Formula, Space group, Case, Functional, Remark, Result
tetragonal YC₂, I4/mmm, +2% isotropic strain within the (001) plane, HISS, -, lowest q = 0 optical phonon frequency ν_opt (minus sign if imaginary) 303.6 1/cm
Sr2ScWS3O3, Cm, -, PET-OMAD-S (machine-learned potential), -, lowest q = 0 optical phonon frequency ν_opt (minus sign if imaginary) 29.59 1/cm
hexagonal RbScO₂, P6₃/mmc, at a pressure of 4.5 GPa, BEEF-vdW, -, lowest q = 0 optical phonon frequency ν_opt (minus sign if imaginary) 72.25 1/cm
monoclinic NaICl₂, C2/c, -1% isotropic strain within the (001) plane, HSE06, -, lowest q = 0 optical phonon frequency ν_opt (minus sign if imaginary) 31.34 1/cm
tetragonal CoRh₂Pd, I4̄m2, -, SevenNet-l3i5 (machine-learned potential), -, lowest q = 0 optical phonon frequency ν_opt (minus sign if imaginary) 85.91 1/cm
orthorhombic NbV₃C₄, Pmmm, -, MACE-MPA-0 (machine-learned potential), -, lowest q = 0 optical phonon frequency ν_opt (minus sign if imaginary) 140.1 1/cm
Ga6P3As2Sb, P3m1, -, PET-MAD-S 1.6 (machine-learned potential), -, lowest q = 0 optical phonon frequency ν_opt (minus sign if imaginary) 39.25 1/cm; lattice thermal conductivity (κxx + κyy + κzz)/3 at 300 K 21.80 W m⁻¹ K⁻¹; lattice thermal conductivity perpendicular to the c axis at 300 K 25.56 W m⁻¹ K⁻¹; lattice thermal conductivity κL along c at 300 K 14.27 W m⁻¹ K⁻¹; average lattice thermal conductivity of the isotopically pure crystal at 300 K 22.36 W m⁻¹ K⁻¹
trigonal TiVS₂Se₂, P3̄m1, -, r2SCAN+D3(BJ), -, lowest q = 0 optical phonon frequency ν_opt (minus sign if imaginary) 36.11 1/cm
hexagonal Ti₃C₂As, P6₃/mmc, -, PET-OMat-S (machine-learned potential), -, lowest q = 0 optical phonon frequency ν_opt (minus sign if imaginary) 91.04 1/cm
r-BN, R3m, -, LDA, -, lowest q = 0 optical phonon frequency ν_opt (minus sign if imaginary) 724.0 1/cm
monoclinic CdCu₂GeTeSe₃, Cm, same cell size and shape as MgCu₂GeTeSe₃, r²SCAN, -, lowest q = 0 optical phonon frequency ν_opt (minus sign if imaginary) 43.99 1/cm
monoclinic Li₂GaRhO₄, P2/m, same cell size and shape as Li₂InRhO₄, r²SCAN, doubtful: two programs disagree under PBEsol, lowest q = 0 optical phonon frequency ν_opt (minus sign if imaginary) -39.70 1/cm
TlCl2Br, Cm, at 1.5 GPa, rVV10, -, lowest q = 0 optical phonon frequency ν_opt (minus sign if imaginary) 32.66 1/cm
rhombohedral RbCd₄P₂As, R3̄m, "(0001)-plane biaxial strain: +1.5%, cell clamped out of plane", PBEsol, -, lowest q = 0 optical phonon frequency ν_opt (minus sign if imaginary) 33.92 1/cm
tetragonal Cs₃RbS₂, P4̄m2, at a pressure of 0.5 GPa, PBEsol, -, "lowest q = 0 optical phonon frequency ν_opt (minus sign if imaginary) 41.09 1/cm; ε∞ (isotropic average) 3.613; n_avg (long-wavelength limit, mean over directions) 1.901; extraordinary minus ordinary refractive index -0.001"
cubic LiNbOsSn, F4̄3m, -, PBEsol, -, "lowest q = 0 optical phonon frequency ν_opt (minus sign if imaginary) 177.5 1/cm; ε∞ (isotropic average) 25.65; n_avg (long-wavelength limit, mean over directions) 5.064; extraordinary minus ordinary refractive index 0.000"